Calculated properties

Conduction electrons in MgCd<sub>2</sub>Se<sub>3</sub> (space group No. 44) was studied in r2SCAN+SOC, where its S (300 K, doping 1e+18 cm⁻³) equals -254 μV/K, its S (300 K, doping 1e+19 cm⁻³) equals -94 μV/K and its S (300 K, doping 1e+20 cm⁻³) equals -25 μV/K. Within HSE06+SOC, p-type carriers in AlSiP<sub>3</sub> (space group No. 62) is found to have a S (300 K, doping 1e+18 cm⁻³) of 501 μV/K, a S (300 K, doping 1e+19 cm⁻³) of 306 μV/K, a S (300 K, doping 1e+20 cm⁻³) of 132 μV/K and a S (300 K, doping 1e+21 cm⁻³) of 17 μV/K. Within HSE06+SOC, conduction electrons in MgZn<sub>2</sub>F<sub>6</sub> (space group No. 162) is found to have a S (300 K, doping 1e+18 cm⁻³) of -405 μV/K, a S (300 K, doping 1e+19 cm⁻³) of -214 μV/K and a S (300 K, doping 1e+20 cm⁻³) of -68 μV/K. Within r2SCAN+SOC, conduction electrons in USb<sub>2</sub>O<sub>6</sub> (space group No. 12) (remark: The undoped crystal's own electrons and holes change the coefficient by 10 μV/K or more up to 10¹⁹ per cm³ at 900 K, and the second set's often at heavier doping and lower temperature too. Those values, of which some even have their sign reversed, hang on the gap, and on giving electrons and holes the same relaxation time. r2SCAN usually makes a gap too narrow. HSE06 gives these bands a gap of 2.43 eV; The electrons are so heavy that they may hop rather than move in bands, which the calculation assumes) is found to have a S (300 K, doping 1e+18 cm⁻³) of -804 μV/K, a S (300 K, doping 1e+19 cm⁻³) of -605 μV/K, a S (300 K, doping 1e+20 cm⁻³) of -406 μV/K and a S (300 K, doping 1e+21 cm⁻³) of -203 μV/K.